Q: What does PBEsol, with HSE06's band energies give for ZnBeTe2 (P-4m2)?
A: The relative contribution of acoustic phonons to the resistivity for conduction electrons, to the nearest 5 per cent is 10 %, the electron momentum relaxation time is 56 fs, the electron mobility along the highest-mobility axis (full matrix elements) is 360 cm²/Vs, the magnitude of the thermoelectric power α for electron doping of 10¹⁸ cm⁻³ within that model is 310 μV/K, the electron density-of-states effective mass (HSE06) is 0.33 m0 and the μe ⊥ c (tetragonal, trigonal or hexagonal) is 250 cm²/Vs.

Task: estimate the HSE06 result for Ca2Ge7O16 (P-4b2).
Answer: computed minimum direct band gap 5.11 eV, density 4.65 g cm⁻³ and E_hull (compound itself excluded from the hull) -15 meV atom⁻¹
In the lab, it shows an optical gap of 5.5 eV (powder, diffuse reflectance).

Task: estimate the r2SCAN result for Cr4SiS8 (F-43m).
Answer: max. atomic moment 2.72 μB, μ0M 0.00 T and energy gain of the FM state over the most stable alternative spin configuration -14 meV per magnetic atom

Task: estimate the r²SCAN+DMFT at 600 K result for AlTi3N2 (P6_3/mmc) (remark: with mostly assumed scattering).
Answer: paramagnetic-state electron thermal conductivity at 600 K from dynamical mean-field theory 16.2 W/(m·K)